[r2SCAN+rVV10] Sr₃In₂Cl₈ in C2/m, monoclinic: hole mass (at 4° from the normal to the bc plane) = 2.0 m_e, hole mass (along b) = 4.0 m_e, hole mass (at 4° from c) = 4.0 m_e